Computed values

Al on Y's site next to Hf on Y's site in cubic Y2O3 (space group Ia-3) (charge -1, C1 symmetry, local vibrational mode: the 2nd highest of 2 found about its light atoms, mainly a stretch of O-Al) was studied in r²SCAN, where its share of the mode's kinetic energy (on an O 1.78 Å from the defect's Al) equals 0.59, its share of the mode's kinetic energy (on the defect's Al) equals 0.19 and its share of the mode's kinetic energy (on an O 1.76 Å from the defect's Al) equals 0.07.
A defect pair of an O atom occupying a P lattice site and an O atom occupying a P lattice site (OP–OP) in zinc-blende GaP (charge +2, C2v symmetry, local vibrational mode: the 4th highest of 6 found about its light atoms, shared by the defect's O and O) was studied in r²SCAN (remark: may lie within the host's longitudinal optical band), where its share of the mode's kinetic energy (on one of the defect's two O) equals 0.36, its share of the mode's kinetic energy (on the other of the defect's two O) equals 0.36 and its angle of the motion from a ⟨110⟩ direction (for one of the defect's two O) equals 0 degrees.
A defect pair of a Mn atom occupying a Ga lattice site and a Si atom occupying a Ga lattice site (MnGa–SiGa) in wurtzite GaN (charge +1, Cs symmetry, local vibrational mode: the 8th highest of 8, in a phonon gap) was studied in r²SCAN, where its share of the mode's kinetic energy (on the defect's Si) equals 0.36, its share of the mode's kinetic energy (on an N 1.75 Å from the defect's Si) equals 0.13, its share of the mode's kinetic energy (on an N 1.79 Å from the defect's Si) equals 0.11, its share of the mode's kinetic energy (on a nearby Ga) equals 0.06, its share of the mode's kinetic energy (on an N 1.78 Å from the defect's Si, the higher in share of 2 such) equals 0.03 and its share of the mode's kinetic energy (on an N 1.78 Å from the defect's Si, the lower in share of 2 such) equals 0.03.
A defect pair of a C-on-Si antisite and a Mg atom occupying a Si lattice site (CSi–MgSi) in 4H-SiC (4H polytype, charge +1, Cs symmetry, local vibrational mode: the 2nd highest of 4) was studied in r²SCAN (remark: the ground state's spin is unsure; may lie within the host's longitudinal optical band), where its share of the mode's kinetic energy (on the defect's C) equals 0.47, its share of the mode's kinetic energy (on a C 1.43 Å from the defect's C) equals 0.14, its share of the mode's kinetic energy (on a C 1.56 Å from the defect's C, the higher in share of 2 such) equals 0.11, its share of the mode's kinetic energy (on a C 1.56 Å from the defect's C, the lower in share of 2 such) equals 0.10 and its angle of the motion from the c axis (for the defect's C) equals 90 degrees.
Within r²SCAN, a defect pair of a N atom occupying an O lattice site and a Ti atom occupying an In lattice site (NO–TiIn) in bixbyite In<sub>2</sub>O<sub>3</sub> (space group Ia-3) (charge +2, C1 symmetry, local vibrational mode: the 2nd highest of 2) (remark: may lie within the host's longitudinal optical band) is found to have a share of the mode's kinetic energy (on the defect's N) of 0.47, a share of the mode's kinetic energy (on a Ti 1.92 Å from the defect's N) of 0.14, a share of the mode's kinetic energy (on an O 1.51 Å from the defect's N) of 0.11, a share of the mode's kinetic energy (on a nearby O) of 0.07 and an angle of the motion from a ⟨100⟩ direction (for the defect's N) of 12 degrees.
Within r²SCAN, C on As's site next to C on As's site in cubic BAs (space group F-43m) (charge 0, Cs symmetry, local vibrational mode: the 11th highest of 12 found about its light atoms, in a phonon gap) (remark: the structure may be metastable in r2SCAN; further local modes may be missing) is found to have a share of the mode's kinetic energy (on the defect's C with the longer distance to its nearest B) of 0.32, a share of the mode's kinetic energy (on a B 1.62 Å from the defect's C, the higher in share of 2 such) of 0.23, a share of the mode's kinetic energy (on a B 1.62 Å from the defect's C, the lower in share of 2 such) of 0.19, a share of the mode's kinetic energy (on a B 1.63 Å from the defect's C) of 0.09 and an angle of the motion from a ⟨110⟩ direction (for the defect's C with the longer distance to its nearest B) of 12 degrees.
Within r²SCAN, a defect pair of an O atom occupying an As lattice site and a Si atom occupying an As lattice site (OAs–SiAs) in zinc-blende GaAs (space group F-43m) (charge 0, Cs symmetry, local vibrational mode: the 5th highest of 6, mainly a stretch of Ga-Si) is found to have a share of the mode's kinetic energy (on the defect's Si) of 0.72, a share of the mode's kinetic energy (on a Ga 2.40 Å from the defect's Si) of 0.14, a share of the mode's kinetic energy (on a Ga 2.34 Å from the defect's Si) of 0.09 and an angle of the motion from a ⟨110⟩ direction (for the defect's Si) of 16 degrees.
Within r²SCAN, a defect pair of the O vacancy and a H interstitial (V<sub>O</sub>–H<sub>i</sub>) in ferroelectric orthorhombic HfO<sub>2</sub> (charge -3, at a 3-fold site of O, C1 symmetry, local vibrational mode: the highest of 3) (remark: the structure may be metastable in r2SCAN) is found to have a share of the mode's kinetic energy (on the defect's H) of 0.99.
Within r²SCAN, a defect pair of a Si atom occupying an In lattice site and the P vacancy (SiIn–VP) in zinc-blende InP (charge +1, Cs symmetry, local vibrational mode: the 2nd highest of 5) is found to have a share of the mode's kinetic energy (on the defect's Si) of 0.57, a share of the mode's kinetic energy (on a P 2.29 Å from the defect's Si, the highest in share of 3 such) of 0.26, a share of the mode's kinetic energy (on a P 2.29 Å from the defect's Si, the 2nd highest in share of 3 such) of 0.09, a share of the mode's kinetic energy (on a P 2.29 Å from the defect's Si, the 3rd highest in share of 3 such) of 0.06 and an angle of the motion from a ⟨111⟩ direction (for the defect's Si) of 20 degrees.
A Si atom occupying a Ge lattice site (SiGe) in α-quartz GeO<sub>2</sub> (space group P3<sub>1</sub>21) (charge 0, C2 symmetry, local vibrational mode: the 9th highest of 10, in a phonon gap) was studied in r²SCAN, where its share of the mode's kinetic energy (on an O 1.63 Å from the defect's Si, the higher in share of 2 such) equals 0.22, its share of the mode's kinetic energy (on an O 1.63 Å from the defect's Si, the lower in share of 2 such) equals 0.22, its share of the mode's kinetic energy (on an O 1.62 Å from the defect's Si, the higher in share of 2 such) equals 0.17, its share of the mode's kinetic energy (on an O 1.62 Å from the defect's Si, the lower in share of 2 such) equals 0.14 and its share of the mode's kinetic energy (on the defect's Si) equals 0.10.
A defect pair of a C atom occupying a S lattice site and a Mo atom occupying a W lattice site (CS–MoW) in 2H-WS<sub>2</sub> (space group P6<sub>3</sub>/mmc) (2H polytype, at the measured lattice, charge 0, Cs symmetry, local vibrational mode: the 5th highest of 5, mostly of atoms other than the defect's C, in a phonon gap) was studied in r²SCAN, where its share of the mode's kinetic energy (on a Mo 2.02 Å from the defect's C) equals 0.44, its share of the mode's kinetic energy (on a W 2.02 Å from the defect's C) equals 0.09, its share of the mode's kinetic energy (on a nearby W) equals 0.08, its share of the mode's kinetic energy (on a nearby S) equals 0.07 and its share of the mode's kinetic energy (on a W 2.01 Å from the defect's C) equals 0.02.
Within r²SCAN, a defect pair of a Cl atom occupying a S lattice site and an O atom occupying a S lattice site (ClS–OS) in 2H-MoS<sub>2</sub> (space group P6<sub>3</sub>/mmc) (2H polytype, at the measured lattice, charge +1, C3v symmetry, local vibrational mode: the 2nd highest of 3, 2-fold degenerate) is found to have a share of the mode's kinetic energy (on the defect's O) of 0.88, a share of the mode's kinetic energy (on a Mo 2.05 Å from the defect's O, the highest in share of 3 such) of 0.04, a share of the mode's kinetic energy (on a Mo 2.05 Å from the defect's O, the 2nd highest in share of 3 such) of 0.04 and a share of the mode's kinetic energy (on a Mo 2.05 Å from the defect's O, the 3rd highest in share of 3 such) of 0.04.
Within r²SCAN, a defect pair of a Si atom occupying a Zr lattice site and a Ta atom occupying a Zr lattice site (SiZr–TaZr) in baddeleyite (ZrO<sub>2</sub>) (charge +1, C1 symmetry, local vibrational mode: the 2nd highest of 2, mainly a stretch of O-Si) is found to have a share of the mode's kinetic energy (on an O 1.65 Å from the defect's Si) of 0.62, a share of the mode's kinetic energy (on the defect's Si) of 0.26 and a share of the mode's kinetic energy (on an O 1.71 Å from the defect's Si) of 0.04.
A defect pair of an Al atom occupying a La lattice site and a Hf atom occupying a La lattice site (AlLa–HfLa) in A-La<sub>2</sub>O<sub>3</sub> (charge -1, C1 symmetry, local vibrational mode: the 4th highest of 4 found about its light atoms, mainly a stretch of O-Al) was studied in r²SCAN, where its share of the mode's kinetic energy (on an O 1.83 Å from the defect's Al) equals 0.45, its share of the mode's kinetic energy (on the defect's Al) equals 0.35, its share of the mode's kinetic energy (on an O 1.79 Å from the defect's Al) equals 0.03, its share of the mode's kinetic energy (on an O 1.78 Å from the defect's Al) equals 0.03, its share of the mode's kinetic energy (on an O 1.77 Å from the defect's Al) equals 0.03 and its angle of the motion from the c axis (for the defect's Al) equals 2 degrees.
B on Al's site next to Mg on Al's site in wurtzite AlN (space group P63mc) (charge 0, Cs symmetry, local vibrational mode: the 3rd highest of 3, mostly of atoms other than the defect's B, in a phonon gap) was studied in r²SCAN, where its share of the mode's kinetic energy (on an N 1.55 Å from the defect's B, the higher in share of 2 such) equals 0.20, its share of the mode's kinetic energy (on an N 1.55 Å from the defect's B, the lower in share of 2 such) equals 0.19, its share of the mode's kinetic energy (on an N 1.47 Å from the defect's B) equals 0.14 and its share of the mode's kinetic energy (on the defect's B) equals 0.03.
Within r²SCAN, P on Ge's site next to interstitial O in diamond-cubic Ge (space group Fd-3m) (at the measured lattice, charge +1, Cs symmetry, local vibrational mode: the 2nd highest of 4) is found to have a share of the mode's kinetic energy (on the defect's P) of 0.45, a share of the mode's kinetic energy (on the defect's O) of 0.33, a share of the mode's kinetic energy (on a Ge 1.84 Å from the defect's O) of 0.21 and an angle of the motion from a ⟨100⟩ direction (for the defect's P) of 27 degrees.